Computed values

r2SCAN+rVV10 gives a surface Cl atom (bonded to Hf of the adsorbate; 2.7 Å above the adsorbate-free surface's top heavy atom) beside reacted HfBr4 (split into Br3ClHf (with Cl from the slab, with no bond to the surface) and Br (on Si)) on silicon (100) surface in the 2×1 reconstruction with one chlorine atom bonded to each dimer atom (θ = 0.85 nm⁻²) (remark: other products may be lower) a Cl–Hf bond length to the adsorbate of 2.30 angstrom. PBE0-D3(BJ)/SMD//B3LYP-D4 predicts that the scission by aqueous OH⁻ of the Hf–N bond in a Hf(OH)₃-NHHf(OH)₃ cluster modeling the oxidized surface of hafnium nitride (hydrolysis in 1 M etchant with 3 extra explicit solvent waters) (remark: this method missed its lab check; the metal has fewer neighbors than in many solids, so may react far more easily than its film; the metal may hold too few waters; ωB97M-V's barriers on metals are below measured ones; forms with a further bridge, which can be much lower, were left out) has a largest free energy barrier at 25 °C measured from the reactants or any preceding minimum of 41.5 kJ/mol and a log₁₀(k_TST/s⁻¹) per bond (25 °C, [etchant] = 1 M) of 5.5. HSE06 on r2SCAN geometries predicts that a Ga atom (neighbours O at 1.79, 1.85 and 1.86 Å; nearest metal In at 2.93 Å; 1.66 Å from the defect) with the most spin in its sphere at an O vacancy (charge +1; the missing O was bonded to 2 In and 1 Ga; nearest metals Ga at 1.7 Å, In at 1.9 Å, In at 2.7 Å, Ga at 3.1 Å and Ga at 3.3 Å) in amorphous indium gallium oxide with an atomic In:Ga ratio of 1:1 (remark: a learned potential made the glass; this form is never the stable one in HSE06) has an integrated s spin density within the atom's PAW sphere of 0.063 electrons, an α minus β p-electron population in the atom's PAW sphere of 0.092 electrons and a local d spin magnetization in the PAW sphere of 0.013 electrons. rev-vdW-DF2 predicts that I loss from SiI₃N(C(CH₃)(NCH₃))(CH₃)* to give SiI₂N(C(CH₃)(NCH₃))(CH₃)* + I* on the Ru/Si-terminated (110) facet of RuSi (CsCl prototype) has a stretched Si-I bond length in the TS geometry (bond breaking) of 2.73 angstrom, a rigid-slab imaginary frequency at the first-order saddle point, given as a positive number of 26 cm-1, a net Bader charge of the adsorbate at the transition state of -0.14 e and a ZPE(TS) − ZPE(reactant state) of -0.03 eV. HSE06 on r2SCAN geometries predicts that an O atom (bonded to 1 In, 1 Ga and 1 Zn at 1.81 to 2.08 Å) in InGaZnO₄ in the amorphous state (no defects, quench #6) (remark: such values missed their lab check; a learned potential made the glass) has a ¹⁷O C_Q of -3.29 MHz. r2SCAN + Boltzmann transport with a constant relaxation time gives RuTiSi (No. 62) (at the r2SCAN equilibrium geometry, lattice constants ordered b < a < c) (remark: this method missed its lab check on Hall coefficients for a constant mean free path; the mean Hall coefficient's sign depends on the scattering that is assumed) an ordinary Hall effect (OHE) coefficient in a weak a-axis magnetic field at 295 K (negative for electrons) of 19.4 ×10⁻¹⁰ m³/C, a normal Hall coefficient at 295 K (low field along b, negative for n-type conduction) of -9.90 ×10⁻¹⁰ m³/C, an ordinary weak-field Hall coefficient at 295 K with the field along the c axis (negative for electron-like carriers) of -4.42 ×10⁻¹⁰ m³/C and a directional mean of the ordinary Hall coefficient for ωcτ ≪ 1 at 295 K (RH < 0 for electrons) of 1.70 ×10⁻¹⁰ m³/C. r2SCAN on HSE06 geometries gives oxygen substituting for carbon adjacent to boron substituting for silicon (O_C–B_Si) in 4H-SiC (No. 186) (4H polytype, charge 0, spin 1/2, on the hexagonal site of C and the quasi-cubic site of Si, about Cs symmetry, nucleus: Si with 4 C at 1.88 to 1.90 Å, 2.64 Å from the atom with the most spin, mean of 2 alike) (remark: the isotropic part lacks core polarization) a ²⁹Si isotropic hyperfine coupling constant of -43.1 MHz and an axial spin-dipolar term b of the ²⁹Si A-tensor (A∥ = a_iso + 2b) of -1.88 MHz. ωB97M-V//ωB97X-D3(BJ) predicts that gaseous nPrNH2 (name: propylamine) has an energy change on structural relaxation of the cation after vertical ionization of -0.68 eV. harmonic transition-state theory on optB88-vdW//rev-vdW-DF2 gives loss of one H atom from adsorbed AlHF to the surface, forming AlF* and H*, on Al-terminated Al₃Ta(110) (remark: the same calculation in rev-vdW-DF2 missed its lab check on barriers; the saddle has no imaginary mode on a rigid slab) a log10 of the forward rate constant in s⁻¹ at 200 °C of 6.1, a log10 of the forward rate constant in s⁻¹ at 300 °C of 7.6, a log10 of the forward rate constant in s⁻¹ at 400 °C of 8.6 and a log10(k_rev/s⁻¹) at 300 °C, per site at unit coverages of 13.1. GGA-PBEsol predicts that AlNi (No. 221) (tensile axis [111], superimposed isotropic tension held at 2 GPa, remaining stresses relaxed, with the hydrostatically expanded crystal as the stress and strain reference) (remark: past the first instability in r2SCAN) has a true tensile stress σ at ε = 12.5% of 20.0 GPa, a true tensile stress σ at ε = 15% of 20.9 GPa, a true tensile stress σ at ε = 17.5% of 21.5 GPa, a true tensile stress σ at ε = 20% of 21.9 GPa, a true tensile stress σ at ε = 22.5% of 22.1 GPa and a true tensile stress σ at ε = 25% of 22.1 GPa. rev-vdW-DF2 predicts that the elementary step SiBr₂I₂* → SiBr₂I* + I* on Si-terminated MoSi₂(101̄1) (hexagonal phase) (remark: this method missed its lab check; the surface itself rearranges; no saddle, as the path falls straight to the products) has an energy of the highest point on the proposed path relative to the adsorbed reactant of 0.09 eV and an energy of the highest point on the proposed path relative to the gas-phase reactant of -0.60 eV. r2SCAN + T-matrix and Boltzmann transport gives B on Al's site in AlSb (F-43m) (neutral) (remark: this method missed its lab check) a lattice thermal conductivity at 300 K for a defect concentration of 1 × 10¹⁷ cm⁻³ of 62.7 W m-1 K-1, a lattice component of the thermal conductivity at 300 K with 1 × 10¹⁸ defects per cm³ of 61.8 W m-1 K-1, a phonon contribution to the thermal conductivity at 300 K with 1 × 10¹⁹ defects per cm³ of 54.9 W m-1 K-1, a lattice heat conductivity for 1 × 10²⁰ defects per cubic centimetre at 300 K of 35.1 W m-1 K-1 and a lattice thermal conductivity (LTC) with 1 × 10^21 defects/cm^3 at T = 300 K of 16.2 W m-1 K-1. HSE06 ΔSCF on r2SCAN geometries predicts that an interstitial hydrogen atom adjacent to phosphorus substituting for selenium (Hᵢ–P_Se) in 2H-WSe₂ (2H polytype, at the measured lattice, charge 0, atom: Se with 3 W at 2.52 to 2.53 Å, 4.5 Å from the defect) (remark: such values missed their lab check, which had only other elements) has a Se 3d binding energy shift with respect to the pristine bulk of -0.04 eV. optB88-vdW//rev-vdW-DF2 gives the reaction CH3CH2OH* → CH3CHOH* + H* on Rh(111) (remark: the same calculation in rev-vdW-DF2 missed its lab check) a forward activation barrier from the adsorbed reactant of 0.77 eV and a saddle-point energy with respect to the gaseous reactant of -0.04 eV. r²SCAN gives indium substituting for hafnium (In_Hf) in m-HfO₂ (net magnetization 1 μB (q = 0), 0 μB (q = -1)) (remark: the same atoms are lower as another defect; depends on the cell's size; from an extrapolated curve; such values missed their lab check) a lattice relaxation energy in charge state 0, starting from the relaxed structure of charge state -1 of 0.31 eV and a Huang–Rhys factor S for relaxation in charge state 0 from the geometry of charge state -1 of 4.6. PBEsol + Boltzmann transport with a constant mean free path predicts that AlMgSi (No. 62) (at the r2SCAN equilibrium geometry, lattice constants ordered b < a < c) (remark: the same calculation in r2SCAN missed its lab check; a component's sign depends on the scattering that is assumed; so anisotropic that a polycrystal's value can lie far from the mean) has an ordinary Hall effect (OHE) coefficient in a weak a-axis magnetic field at 295 K (negative for electrons) of -0.710 ×10⁻¹⁰ m³/C, a normal Hall coefficient at 295 K (low field along b, negative for n-type conduction) of -1.56 ×10⁻¹⁰ m³/C, an ordinary weak-field Hall coefficient at 295 K with the field along the c axis (negative for electron-like carriers) of -1.59 ×10⁻¹⁰ m³/C and a directional mean of the ordinary Hall coefficient for ωcτ ≪ 1 at 295 K (RH < 0 for electrons) of -1.29 ×10⁻¹⁰ m³/C.